Simulation summary

gas-phase negative ion formation via e⁻ + SeOF<sub>2</sub> → SeF<sub>2</sub>⁻ + O / ωB97M-V//ωB97X-D3(BJ) (remark: not checked against measurements) / reaction threshold energy from thermochemistry at 0 K: 2.31 eV
a-InGaZnO<sub>4</sub> (cooling rate 3 K/ps), In atom (neighbours O at 2.12, 2.12, 2.13, 2.19, 2.49 and 2.52 Å; nearest metal Zn at 3.00 Å; 4.62 Å from the defect) at an O vacancy (charge +1; the missing O was bonded to 2 In and 1 Ga; nearest metals In at 2.0 Å, Ga at 2.0 Å, In at 2.1 Å, Ga at 3.3 Å and Zn at 3.5 Å) / LAK on r2SCAN geometries (remark: not checked against measurements; a learned potential made the glass; it may ionize in a larger cell; the isotropic part lacks core polarization; this form is never the stable one in HSE06) / ¹¹⁵In Fermi contact hyperfine coupling: 73.6 MHz / principal value of A(¹¹⁵In) with the smallest magnitude: 72.0 MHz / principal value of A(¹¹⁵In) with the second-largest magnitude: 72.2 MHz / principal ¹¹⁵In hyperfine coupling constant of greatest magnitude: 76.6 MHz
Si<sub>0.5</sub>Ge<sub>0.5</sub>(100)-(2×1) with the dangling bond of each dimer atom saturated by one Cl, reaction BCl3 → BCl2* + Cl* (with further changes of bonds, opening one of the surface's Si-Ge bonds), surface cell area 1.22 nm² / optB88-vdW//r2SCAN+rVV10 (remark: not checked against measurements; one random arrangement of the alloy; other bonds change too) / energy of the adsorbed products relative to the separated reactants: 0.70 eV
bixbyite In2O3 (space group Ia-3), B on In's site, on the 24d site with 6 O neighbours at a mean 2.19 Å / G0W0@r2SCAN + r2SCAN relaxation energies (remark: the carriers may be the host's own; a charge may not be stable; the host's gap may be too narrow; the carriers probably lie mostly on the host's atoms; not converged with the cell's size; not checked against measurements) / E(3+/2+) - E<sub>VBM</sub>: 0.19 eV
ordered In<sub>0.125</sub>Al<sub>0.875</sub>N (space group Cm), La atom occupying an In lattice site (LaIn), alloy with an ordered atomic arrangement / HSE06 / zero-phonon line (ZPL) for electron capture at q = +1: 3.81 eV / Franck–Condon shift for electron capture at charge +1: 0.77 eV / mean phonon energy ħω for electron capture at q = +1: 70 meV / S (Huang–Rhys, lower bound) for e⁻ capture at q = +1: 10.9 / classical energy barrier to non-radiative electron capture by the defect in charge state +1: 3.01 eV / emission maximum assuming radiative electron capture by a center of charge +1: 3.04 eV
alpha-Si<sub>3</sub>N<sub>4</sub> (space group P31c), Bi atom occupying a Si lattice site (BiSi), Wyckoff position 6c, coordinated by 4 N at an average distance of 1.74 Å / r2SCAN with HSE06 band edges + a polaron self-interaction correction (remark: a charge may not be stable; this method missed its lab check on levels) / zero-phonon line (ZPL) for electron capture at q = 0: 3.60 eV / Franck–Condon shift for electron capture at charge 0: 0.90 eV / mean phonon energy ħω for electron capture at q = 0: 90 meV / S (Huang–Rhys, lower bound) for e⁻ capture at q = 0: 10.0 / classical energy barrier to non-radiative electron capture by the defect in charge state 0: 2.04 eV / PL FWHM (300 K, electron capture, initial charge 0): 0.69 eV
Si<sub>3</sub>N<sub>4</sub>/GaN (polar faces), N atom (bonded to 4 Ga at 1.94 to 1.97 Å; 5.9 Å into the GaN from the interface at the N face (000-1) of GaN) in a stack / PBEsol ΔSCF on HSE06 geometries (remark: atoms' shifts narrowly missed their lab check; one small model of the interface) / N 1s CLS vs. mean BE inside GaN: 0.01 eV / initial-state contribution to the N 1s core-level shift relative to the mean line inside the GaN: 0.01 eV / final-state contribution to the N 1s core-level shift relative to the mean line inside the GaN: 0.00 eV
clean TiN(100), reaction [C6H6N]* + Mo(PhEt)2 → [C6H6N]Mo(PhEt)* + PhEt (Mo(PhEt)2 = bis(ethylbenzene)molybdenum) at a full inhibitor layer of aniline (bound by aniline → C6H6N* + ½ H2; 4.5 per nm²), less one molecule per cell,, cell footprint 1.78 nm², gas pressure set to 10 Pa / transition-state theory on optB88-vdW//r2SCAN+rVV10 (remark: not checked against measurements; a structure isn't fully relaxed; no saddle was found; the products lie above the transition state; with estimated vibrations) / log10 of net reaction events per site per second at 150 °C, disregarding competing reactions: -11.3 / log10 of net reaction events per site per second at 250 °C, disregarding competing reactions: -8.9 / log10 of net reaction events per site per second at 350 °C, disregarding competing reactions: -7.2
wurtzite AlN (space group P6<sub>3</sub>mc), Co atom occupying an Al lattice site (CoAl), most stable configuration of each charge state / r2SCAN (remark: not checked against measurements) / acceptor ionization energy (0/1−): 1.87 eV / ∂(ε(0/-1) − E<sub>VBM</sub>)/∂P: 12 meV/GPa / rate of change with pressure of E<sub>C</sub> − E<sub>T</sub> for the (0/-1) level: 30 meV/GPa
α-AlF<sub>3</sub>(01-12), five-coordinated site, reaction Al(C2H5)2* + F* + Zn(C2H5)2(g) → Al(C2H5)3* + ZnF(C2H5)(g) at a top Al atom (originally bonded to 5 F), 1.92 nm² supercell / r2SCAN+rVV10 (remark: not checked against measurements; a state may be metastable) / ΔE of ligand uptake: 1.35 eV
AlCl3 on Ge(110) terminated by one H atom per surface Ge atom, coverage 0.74 per nm², intact / r2SCAN+rVV10 (remark: not checked against measurements; counts from the monomer, though the vapour can be largely dimers) / electronic adsorption energy ΔE<sub>ads</sub>, exothermic negative: -0.76 eV
GaN (wurtzite), In content 16.7% of cation sites, (0001) film, equibiaxial strain +1%, one SQS realization (Ga<sub>40</sub>In<sub>8</sub>N<sub>48</sub>), single polarization domain / r2SCAN+rVV10 / frozen-ion piezoelectric stress coefficient e33: -0.82 C/m² / relaxed-ion minus clamped-ion piezoelectric constant e33: 1.84 C/m² / clamped-ion component C33 of the elastic tensor: 417 GPa